First-principles data

formula & case & method & remark & result \\
\hline
gaseous TiF2Cl⁺ & cation of: chlorodifluorotitanium & ωB97M-V//ωB97X-D3(BJ) & - & spin multiplicity of the ground state 1 \\
bare α-Al2O3(0001) & reaction Al* + 3 HCl(g) + PMe3(g) → Al vacancy holding 3 H + AlCl3(PMe3)(g) at a top Al atom (originally bonded to 3 O), 1.37 nm² cell & r2SCAN+rVV10 & not checked against measurements & ΔE$_{rxn}$ per atom removed (overall reaction) -3.06 eV \\
Cl$_2$ on CH$_3$-passivated amorphous SiO$_2$ with 4.1 Si-bound CH$_3$ groups per square nanometre & molecular adsorption, coverage 0.69 nm⁻² & rev-vdW-DF2//r2SCAN+rVV10 & not checked against measurements; one small patch, and a learned potential made the glass; at best metastable, as a reacted form is lower in r2SCAN+rVV10 & E$_{ads}$ (negative for stable adsorption) -0.35 eV \\
Si–Si bond oxidation by HO$_2$⁻ in water at a Si(OH)F-Si edge site of the H-capped Si10 cage cluster modeling Si(100) & with 3 extra water molecules treated explicitly, 1 mol L⁻¹ etchant, oxidation via a multistep mechanism & LC-ωPBE-D3(BJ)/SMD//B3LYP-D4 & this method missed its lab check; no saddle was found, so a constrained structure stands in for it & free energy of the Si–O bond-forming transition state TS1 relative to the isolated reactants at 25 °C 19.0 kJ mol⁻¹ \\
chlorine incorporated in place of oxygen in an amorphous oxide of In, Ga and Zn in the atomic ratio 4:1:1 & where the host O had bonds of 1.96 Å to Zn and 2.09, 2.14 and 2.20 Å to In, Fermi level at the bottom of the conduction band, with respect to 1/2 Cl$_2$ and 1/2 O$_2$ & HISS & a learned potential made the glass; not checked against measurements; one site in one model; includes a lasting rearrangement of the glass & formation energy at charge +1 1.78 eV \\
Si dangling bond (backed by three O) with added H near the interface of SiO2 on Si(001) (model 4) & within non-crystalline SiO$_2$, 3.8 Å from interface no. 1 & HSE & one site in one model; a lower structure may be missing; this method missed its lab check & binding energy (positive if bound) relative to interstitial H 4.5 Å into the amorphous SiO2 (Fermi level at the VBM of Si) 1.15 eV; binding energy (positive if bound) relative to interstitial H 4.5 Å into the amorphous SiO2 (Fermi level at mid-gap of Si) 2.27 eV; binding energy (positive if bound) relative to interstitial H 4.5 Å into the amorphous SiO2 (Fermi level at the CBM of Si) 3.40 eV \\
Mg-doped wurtzite ZnO with Mg on 75% of cation sites & no applied stress, one quasirandom Mg$_{36}$Zn$_{12}$O$_{48}$ supercell, single-domain homogeneous reversal by way of the h-BN-type structure & DFT-LDA & - & P$_s$ = ΔP/2 along the c axis 78.3 μC cm⁻² \\
I⁺ elimination from CFI⁺ in vacuum to yield CF & - & ωB97M-V//ωB97X-D3(BJ) & not checked against measurements & fragmentation energy at 0 K 2.85 eV \\
an O vacancy with added F near the interface of amorphous Al2O3 on bixbyite In2O3(001) & 1.9 Å into the amorphous Al2O3 from interface 1 & r²SCAN & one site in one model; includes a wider rearrangement of the stack; a lower structure may be missing; not checked against measurements & fluorine binding energy relative to the gas-phase atom (Fermi level at the valence-band maximum of In$_2$O$_3$ in the bixbyite structure, positive if favourable) 3.09 eV; binding energy relative to an isolated F atom with the Fermi level at midgap of bixbyite In$_2$O$_3$ (positive = bound) 3.92 eV; E$_b$ vs. free F atom (E$_F$ = E$_c$ of bixbyite In$_2$O$_3$, > 0 if bound) 4.76 eV \\
Si (elemental silicon) & substitutional Ta atom, off-centre Ta configuration, q = +1, n$_{def}$ = 1 × 10^20 cm^-3, phonon–electron scattering omitted & r2SCAN + T-matrix and Boltzmann transport & this method missed its lab check on dopants that give free carriers & average phonon-defect relaxation rate 1/τ at 1 THz, mass mismatch only 1.0 ns⁻¹; average phonon-defect relaxation rate 1/τ at 1.5 THz, mass mismatch only 9.0 ns⁻¹; average phonon-defect relaxation rate 1/τ at 2 THz, mass mismatch only 88 ns⁻¹; average phonon-defect relaxation rate 1/τ at 3 THz, mass mismatch only 190 ns⁻¹; average phonon-defect relaxation rate 1/τ at 4 THz, mass mismatch only 78 ns⁻¹; average phonon-defect relaxation rate 1/τ at 6 THz, mass mismatch only 72 ns⁻¹ \\
OH⁻-induced splitting of GeH$_2$(OH)-SnH$_3$ (GeSn model cluster) at its Ge–Sn bond under aqueous conditions & explicit solvation by 3 extra waters, 1 molar etchant, direct channel, not via an adduct & ωB97M-V/SMD//B3LYP-D4 & this method missed its lab check; the change with temperature is unreliable & Gibbs free energy barrier at 80 °C (largest rise from the reactants or any preceding minimum) 87.8 kJ mol⁻¹; decadic logarithm of the Eyring–Polanyi rate per bond in s⁻¹ at 80 °C with etchant at 1 mol dm⁻³ -0.1 \\
H at the [1$\bar{1}$0]-tilt Σ11 (113) symmetric grain boundary in fcc Ir & interstitial impurity, 2.72 impurity atoms per nm² & PBEsol + Landauer transport & the same calculation in r2SCAN missed its lab check on pure metals' clean boundaries; may not be converged & increase in resistance-area product over the clean boundary 0.005 fΩ m²; resistance-area product 0.284 fΩ m²; mean probability of electron backscattering at the interface 36.8 %; areal Landauer conductance 1.296 ×10¹⁵ S/m² \\
m-zirconium oxide & O vacancy defect, charge -1, spin 1/2, on the O site with 4 Zr at a mean 2.21 Å, about C1 symmetry, nucleus: Zr with 6 O at 2.07 to 2.26 Å, 3.43 Å from the atom with the most spin & DD-PBE0 on HSE06 geometries & hardly checked against measurements for such a metal; much of the isotropic part may be the PAW potential's error; the isotropic part is numerically unsure by about 3 MHz; the orbital term is left out, and may be large; the isotropic part lacks core polarization & ⁹¹Zr Fermi contact term A$_{iso}$ -15.4 MHz \\
gas-phase dissociation TiCpF3⁻ → TiCpF2 + F⁻ & - & ωB97M-V//ωB97X-D3(BJ) & not checked against measurements & fragmentation energy at 0 K 3.20 eV \\
the gas-phase dissociation ZrCl3(NHtBu) → ZrCl2(NHtBu) + Cl & - & r2SCAN-D4//ωB97X-D3(BJ) & not checked against measurements & bond cleavage energy at 0 K 5.02 eV \\
bare Ru(0001) & reaction Et2S → C4H9S* + H* (by C-H scission; Et2S = diethyl sulfide), 1.01 nm² cell, gas at 10 Pa & transition-state theory on r2SCAN+rVV10 & this method missed its lab check on sticking probabilities & Arrhenius activation energy of the surface reaction starting from the adsorbed state at 250 °C 0.39 eV; log10 of the frequency factor for reaction of the adsorbed molecule in s⁻¹ at 250 °C 12.9; log10(k/s⁻¹) from the adsorbed state at 250 °C 9.2; log10(k$_{rev}$/s⁻¹) at 250 °C 4.9; log10 of the reaction probability at 250 °C 0.0 \\
amorphous InGaZnO_x (In/Ga/Zn molar ratio 3/2/1) & In atom (bonded to 5 O; 3.81 Å from the defect) at interstitial H (charge +1; as a hydroxyl; nearest metals Zn at 2.4 Å, Ga at 2.5 Å, In at 2.6 Å, In at 2.9 Å and Ga at 3.0 Å) & LAK on r2SCAN geometries & such values missed their lab check, which had only other elements; a learned potential made the glass & ¹¹⁵In quadrupole coupling C_Q (eQV_zz/h) -174 MHz \\
oxygen vacancy (V_O) in amorphous indium gallium zinc oxide with In:Ga:Zn = 1:4:1 & averaged across sites, E$_F$ at the CBM, relative to half the O$_2$ energy & HISS & a learned potential made the glass; not checked against measurements; some of its traps are shallow in r2SCAN, and may ionise in a larger cell & formation energy at charge 0 4.12 eV \\
NH$_3$ on clean β-Ga$_2$O$_3$(010) & molecular adsorption, coverage 0.73 nm⁻² & RPA@PBEsol//r2SCAN+rVV10 & the surface is metastable, as it has a lower form & E$_{ads}$ (negative for stable adsorption) -1.84 eV \\
amorphous HfO$_2$ with 6.7 OH/nm² & bis(ethylcyclopentadienyl)ruthenium adsorbed on a full inhibitor layer of butylphosphonic acid (bound by BuPO3H2 + OH* → PC4H10O3* + H2O; 3.3 per nm²), slab cell with a surface area of 1.19 nm² & optB88-vdW//r2SCAN+rVV10 & not checked against measurements; one patch of a glass that a learned potential made & energy change on adsorption of the intact molecule (negative if bound) -1.06 eV \\
reaction cyclo[C(CH2CH3)CH2CH2CHCH]* → EtCpH* + H* on Al/Ir-terminated IrAl(110) & EtCpH: 1-ethylcyclopentadiene & rev-vdW-DF2 & this method missed its lab check; the barrier may be too low, as DFT didn't follow the whole path & activation energy from the adsorbed reactant 0.61 eV \\
gaseous ZnMe(Me-amd) & name: (N,N'-dimethylacetamidinato)(methyl)zinc & binary-encounter-Bethe (BEB) theory on Hartree-Fock orbitals with an ωB97M-V threshold & not checked against measurements & σ$_{ion}$ (total, electron impact, 50 eV) 18.4 Å²; σ$_{ion}$ (total, electron impact, 70 eV) 19.7 Å²; σ$_{ion}$ (total, electron impact, 100 eV) 19.5 Å²; σ$_{ion}$ (total, electron impact, 200 eV) 16.0 Å²; σ$_{ion}$ (total, electron impact, 500 eV) 9.74 Å²; σ$_{ion}$ (total, electron impact, 1000 eV) 6.04 Å² \\
Al(CH3CH(CH2)CH3)(iPr-amd) adsorbed on Al/Ni-terminated NiAl(110) & iPr-amd: N,N'-diisopropylacetamidinate & r2SCAN+rVV10//rev-vdW-DF2 & the same calculation in rev-vdW-DF2 missed its lab check & ΔE$_{form}$ (ref. Al(s), CH$_4$(g), NH$_3$(g), H$_2$(g)) 7.48 eV \\
low-density a-InGaZnO$_4$ model with ρ = 5.53 g·cm⁻³ & O atom (bonded to 1 In, 1 Ga and 1 Zn; 3.11 Å from the defect) at an O vacancy holding one H (charge -1; as H on metal; the missing O was bonded to 1 In, 1 Ga and 2 Zn; nearest metals Ga at 1.9 Å, Zn at 2.0 Å, In at 2.2 Å, Zn at 2.7 Å and Ga at 3.5 Å) & r²SCAN & such values missed their lab check; a learned potential made the glass; it may ionize in a larger cell; metals trap two of the electrons, and in HSE06 such forms are almost never as stable as charge +1 & ¹⁷O quadrupolar coupling constant C_Q 5.13 MHz; η (EFG) 0.49 \\
an isolated pair of neutral Ge and Nb atoms & lowest electronic state found, classical scattering by the repulsive part of the potential, by centre-of-mass energy & scalar-relativistic ωB97M-V & not checked against measurements & transport cross-section σ$_{tr}$ at E = 100 eV 4.37 Å²; transport cross-section σ$_{tr}$ at E = 300 eV 2.70 Å²; transport cross-section σ$_{tr}$ at E = 1000 eV 1.45 Å²; transport cross-section σ$_{tr}$ at E = 3000 eV 0.783 Å² \\
host-network oxygen near the interface of a-In$_3$GaZn$_2$O$_8$ covered by a-HfO$_2$ & 0.5 Å into the amorphous In3GaZn2O8 from interface 1, total charge +1, reaction: O-H → H on another O, sought towards the channel's middle & r2SCAN + harmonic transition-state theory & one path at one site in one model; only H's modes are counted; no tunnelling; not checked against measurements & kinetic isotope effect on the reverse rate constant, k$_H$/k$_D$, at 125 °C 3.8; kinetic isotope effect on the reverse rate constant, k$_H$/k$_D$, at 400 °C 2.4 \\
gas-phase reaction e + HfF(NH$_2$) → NH$_2$⁺ + HfF + 2e & - & B2GP-PLYP-D3(BJ)//ωB97X-D3(BJ) & not checked against measurements; the spin-orbit correction may lower a closed shell slightly too much & thermochemical threshold E$_{th}$(0 K) 15.51 eV \\
reaction TiCl4* + SiH3* → TiCl3* + SiH3Cl* on Si-terminated TiSi(210) (axes b < c < a) & - & rev-vdW-DF2 & - & Ti–Cl distance in the transition state, breaking bond 2.37 Å; Cl-Si bond length in the transition state (forming bond) 2.83 Å; ν$_{imag}$ of the transition state (magnitude, slab frozen) 125 1/cm; Q$_{ads}$^TS (Bader, net) -1.03 e; ΔZPE‡ (forward) -0.02 eV \\
AlI adsorbed on Al-terminated γ-TiAl(110) & - & rev-vdW-DF2 & - & adsorption-induced change in zero-point energy 0.04 eV; net charge of the adsorbed species by Bader analysis -0.35 e; adsorption-induced work function shift Δφ for a surface area of 1.37 nm² per adsorbate 0.26 eV; wavenumber of the stiffest harmonic adsorbate mode 407 1/cm \\
(0001)-oriented GaN with OH (θ = 0.75) and H$_2$O (θ = 0.25) on separate top Ga atoms, after F-for-OH substitution at an areal density of 2.9 × 10¹⁴ cm⁻² & A = 1.05 nm² per surface cell & r2SCAN+rVV10 & the polar slab has an unscreened field; the starting surface has a lower form & mean Bader charge of added F bonded to 1 Ga -0.77 e; mean F-Ga bond length for added F bonded to 1 Ga 1.793 Å \\
tetragonal (P42/nmc) ZrO2 with La on 12.5% of the cation sites and compensating vacancies on 3.12% of the O sites & clamped to the polar phase's (001) plane at 0% biaxial strain, in its own lowest orientation, one quasi-random Zr28La4O62 cell & DFT-LDA & the same calculation in r2SCAN+rVV10 missed its lab check; the tetragonal cell is distorted, and is tetragonal only on average; functionals disagree widely & one third of the trace of the static dielectric tensor at fixed strain 38.8; clamped static out-of-plane κ for a fourfold axis lying in the film plane 37.4; lowest eigenvalue of the clamped static dielectric tensor 25.3; intermediate principal value of the clamped static dielectric tensor 35.6; greatest principal value of the static relative permittivity tensor at zero strain change 55.5 \\
Cu/Ru/Cu trilayer of fcc Cu(111) and hcp Ru(0001), the Ru being 4 atomic planes thick & layers given from bottom to top, coincidence supercell of 13:12:13 surface cells, strain ≤ 1.8%, close-packed directions rotated by 16° then 16° from one crystal to the next, both leads in the same orientation & r²SCAN & an idealized interface & interlayer distance between the lower Cu and Ru 2.28 Å; shortest Cu–Ru bond length between the bottom Cu and the Ru film 2.46 Å \\